First-principles data

the gas-phase protolysis GeH2(OH)2 + H2O → GeH(OH)3 + H2; transition-state theory with Eckart tunneling on PBE0-D3(BJ)//ωB97X-D3(BJ) (remark: the same calculation in ωB97M-V missed its lab check on rates); log₁₀[k∞(100 °C)/(cm³ molec⁻¹ s⁻¹)] -33.1; log₁₀[k∞(200 °C)/(cm³ molec⁻¹ s⁻¹)] -29.1; log₁₀[k∞(300 °C)/(cm³ molec⁻¹ s⁻¹)] -26.4; log₁₀[k∞(400 °C)/(cm³ molec⁻¹ s⁻¹)] -24.5